Simulation summary

## Sr₂PdAu [P2₁/m]
r2SCAN results
imaginary part of the interband dielectric function at 0.5 eV: 15
imaginary part of the interband dielectric function at 0.75 eV: 13
imaginary part of the interband dielectric function at 1 eV: 7.7
imaginary part of the interband dielectric function at 1.25 eV: 11
imaginary part of the interband dielectric function at 1.5 eV: 17
imaginary part of the interband dielectric function at 2 eV: 13